First-principles data

Crystal & System & Theory & Remark & Result \\
\hline
the reaction Rh(MeCp)(chd)* → Rh(cyclo[C(CH2)CHCHCHCH])(chd)* + H* on Rh(211) precovered with 7.9 O per nm² & 1.78 nm² cell, chd: 1,3-cyclohexadiene & RPBE//rev-vdW-DF2 & the layer rearranges into a higher form than its reference, and a lower one may exist; an adsorbate's ring lies on the surface, and has nearly left its metal; the reactant is unbound in this method, so this means little & activation energy (Ea) relative to the adsorbed reactant state 0.80 eV \\
reaction Ni(EtCp)2* → Ni(cyclo[C(CHCH3)CHCHCHCH])(EtCp)* + H* on Al/Ni-terminated NiAl(110) precovered with 2.4 (EtCp) per nm² & 1.64 nm² cell & RPBE//rev-vdW-DF2 & the barrier may be too high, as the path starts above the reactants' lowest state; the layer rearranges into a higher form than its reference, and a lower one may exist; the search may have missed a lower arrangement of the layer; the reactant is unbound in this method, so this means little & activation energy (Ea) relative to the adsorbed reactant state 2.73 eV \\
the reaction Al(CH3)ClF* → Al(CH3)F* + Cl* on Al/Ru-terminated RuAl(110) & - & rev-vdW-DF2 & this method missed its lab check & activation energy (Ea) relative to the adsorbed reactant state 0.11 eV; transition-state energy referenced to the vapour-phase reactant -1.84 eV \\
RuCl2(CO)3(a) → RuCl(CO)3(a) + Cl(a) on the Ru(0001) surface with a preadsorbed silicon density of 11.8 atoms/nm² & 1.02 nm² cell & optB88-vdW//rev-vdW-DF2 & the same calculation in rev-vdW-DF2 missed its lab check on clean surfaces' barriers; the surface itself rearranges; an adsorbed state may be short-lived; it may split as it lands; the layer has a lower arrangement that the search missed; an earlier saddle may be higher & activation energy (Ea) relative to the adsorbed reactant state 0.16 eV \\
reaction Al(iPr-amd)I* → AlI* + iPr-amd* on Al-terminated Ni2Al3(10-11) & iPr-amd: N,N'-diisopropylacetamidinate & optB88-vdW//rev-vdW-DF2 & the same calculation in rev-vdW-DF2 missed its lab check & activation energy (Ea) relative to the adsorbed reactant state 1.57 eV \\
elementary step SiH2I2* → SiH2I* + I* on the Si termination of TaSi2(10-12) at 7.9 nm⁻² Br precoverage & 1.53 nm² cell & r2SCAN+rVV10//rev-vdW-DF2 & the same calculation in rev-vdW-DF2 missed its lab check on clean surfaces' barriers; the surface itself rearranges; an adsorbed state may be short-lived; it may split as it lands; the layer has a lower arrangement that the search missed; the layer rearranges into a higher form than its reference, and a lower one may exist; may include a further rebuilding of the surface; only an estimate, as no saddle converged & activation energy (Ea) relative to the adsorbed reactant state 2.84 eV \\
the reaction chd* → cyclo[CH2CHCHCHCHCH]* + H* on Ir(100) & chd: 1,3-cyclohexadiene & RPBE//rev-vdW-DF2 & - & activation energy (Ea) relative to the adsorbed reactant state 0.24 eV; transition-state energy referenced to the vapour-phase reactant -1.12 eV \\
the reaction Hf(N(CH3)2)2(Cp)* → Hf(N(CH3)2)2* + (Cp)* on Hf/N-terminated HfN(100) & - & RPBE//rev-vdW-DF2 & the barrier may be too low, as DFT didn't follow the whole path; a much lower path may exist; DFT didn't follow the whole path & activation energy (Ea) relative to the adsorbed reactant state 1.49 eV \\
reaction Ni(CH2CHCH2)2* → Ni(CH2CHCH2)* + CH2CHCH2* on Ni-terminated δ-Ni2Si(100) (axes b < a < c) precovered with 6.7 CH3 per nm² & 1.05 nm² cell & optB88-vdW//rev-vdW-DF2 & the same calculation in rev-vdW-DF2 missed its lab check on clean surfaces' barriers; the layer rearranges into a higher form than its reference, and a lower one may exist; DFT didn't follow the whole path & activation energy (Ea) relative to the adsorbed reactant state 1.59 eV; transition-state energy referenced to the vapour-phase reactant 0.93 eV \\
the reaction CHOH* → HCO* + H* on Al/Cu-terminated θ-CuAl2(101) & - & optB88-vdW//rev-vdW-DF2 & the same calculation in rev-vdW-DF2 missed its lab check & activation energy (Ea) relative to the adsorbed reactant state 0.65 eV \\
surface reaction Mo(acac)3(ads) → Mo(acac)2(ads) + acac(ads) on Mo(110) at an initial Si coverage of 11.4 nm⁻² & 1.75 nm² cell, acac: acetylacetonate & r2SCAN+rVV10//rev-vdW-DF2 & the same calculation in rev-vdW-DF2 missed its lab check on clean surfaces' barriers; the barrier may be far too high, as the path may not begin at the reactant's lowest pose; the path may rise further; only an estimate, as no saddle converged & activation energy (Ea) relative to the adsorbed reactant state 1.54 eV; transition-state energy referenced to the vapour-phase reactant -0.54 eV \\
CH2NC* → CH2* + CN* on the Al/Cu-terminated η2-CuAl(001) surface, indexed with b < c < a & - & optB88-vdW//rev-vdW-DF2 & the same calculation in rev-vdW-DF2 missed its lab check & activation energy (Ea) relative to the adsorbed reactant state 1.08 eV \\
Al(C2H5)2F* dissociation to Al(C2H5)2* + F* on the (110) face of Al-terminated D0₂₃ (ZrAl3-type) ZrAl3 & - & rev-vdW-DF2 & this method missed its lab check; a reactant or product has no intact minimum & activation energy (Ea) relative to the adsorbed reactant state 0.41 eV; transition-state energy referenced to the vapour-phase reactant -1.28 eV \\
reaction Pt(CH3)3(Cp)* → Pt(cyclo[CCHCHCHCH])(CH3)3* + H* on Si-terminated PtSi(011) (axes b < a < c) precovered with 17.7 Pt per nm² & 1.58 nm² cell & optB88-vdW//rev-vdW-DF2 & the same calculation in rev-vdW-DF2 missed its lab check on clean surfaces' barriers; an adsorbed state may be short-lived; the surface itself rearranges & activation energy (Ea) relative to the adsorbed reactant state 0.99 eV \\
adsorbed cyclo[C(CH2CH3)(SiI)CHCHCHCH] → adsorbed ethylcyclopentadienyl + adsorbed SiI on NiSi(010), Ni/Si-terminated, axes b < a < c & - & optB88-vdW//rev-vdW-DF2 & the same calculation in rev-vdW-DF2 missed its lab check & activation energy (Ea) relative to the adsorbed reactant state 1.10 eV \\
formation of Rh(CO)2* and Cl* from RhCl(CO)2* on the Al/Rh-terminated RhAl(110) slab at an initial coverage of 15.8 Rh* per nm² & 1.01 nm² cell & rev-vdW-DF2 & this method missed its lab check on clean surfaces' barriers; the surface itself rearranges & activation energy (Ea) relative to the adsorbed reactant state 0.04 eV \\
the reaction Si3H8* → SiH3SiH2* + SiH3* on Si/Ti-terminated C54-TiSi2(131) (axes a < b < c) & - & optB88-vdW//rev-vdW-DF2 & the same calculation in rev-vdW-DF2 missed its lab check; it probably has a faster way to split; only an estimate, as no saddle converged & activation energy (Ea) relative to the adsorbed reactant state 0.16 eV; transition-state energy referenced to the vapour-phase reactant -1.73 eV \\
the reaction Mo(NH3)Br3* → Mo(HBr)(NH2)Br2* on Mo/N-terminated β-Mo2N(001) & - & optB88-vdW//rev-vdW-DF2 & the same calculation in rev-vdW-DF2 missed its lab check; the barrier may be too low, as DFT didn't follow the whole path; the barrier may be far too high, as the path may not begin at the reactant's lowest pose & activation energy (Ea) relative to the adsorbed reactant state 2.10 eV \\
dissociation of adsorbed Al(CH3)3Cl into adsorbed Al(CH3)3 and Cl on W(110) & - & r2SCAN+rVV10//rev-vdW-DF2 & the same calculation in rev-vdW-DF2 missed its lab check; a bond is so stretched that an adsorbate may be little more than its pieces; only an estimate, as no saddle converged; further bonds break past the saddle & activation energy (Ea) relative to the adsorbed reactant state 0.23 eV \\
elementary step Ti(C6H6)2(NH3)* → Ti(C6H6)2* + NH3* on TiN(100) with mixed N/Ti termination & - & rev-vdW-DF2 & this method missed its lab check & activation energy (Ea) relative to the adsorbed reactant state 0.21 eV \\
dissociation of adsorbed SiCl3I into SiCl3* and I* on Si-terminated Mo5Si3(110) & - & RPBE//rev-vdW-DF2 & the reactant is unbound in this method, so this means little & activation energy (Ea) relative to the adsorbed reactant state 0.13 eV \\
reaction NH* → H* + N* on Al/Co-terminated CoAl(110) precovered with 6.6 AlCl per nm² & 0.91 nm² cell & rev-vdW-DF2 & this method missed its lab check on clean surfaces' barriers; the barrier may be too high, as the path starts above the reactants' lowest state; the layer rearranges into a higher form than its reference, and a lower one may exist & activation energy (Ea) relative to the adsorbed reactant state 1.79 eV; Ea of the reverse step, with the products adsorbed apart as the reference 1.70 eV; ETS(covered) − ETS(clean), both relative to the gas phase 0.72 eV \\
dissociation of SiClF3* into SiClF2* and F* on the Si-terminated HfSi(210) surface (lattice parameters b < c < a) & - & r2SCAN+rVV10//rev-vdW-DF2 & the same calculation in rev-vdW-DF2 missed its lab check; DFT didn't follow the whole path & activation energy (Ea) relative to the adsorbed reactant state 0.28 eV; transition-state energy referenced to the vapour-phase reactant -0.27 eV \\
reaction Zr(cyclo[C(CH2)CHCHCHCH])(CH3O)(MeCp)(CH3)* → Zr(CH3O)(MeCp)(CH3)* + cyclo[C(CH2)CHCHCHCH]* on Si-terminated ZrSi2(021) (axes c < a < b) & - & optB88-vdW//rev-vdW-DF2 & the same calculation in rev-vdW-DF2 missed its lab check & activation energy (Ea) relative to the adsorbed reactant state 1.43 eV \\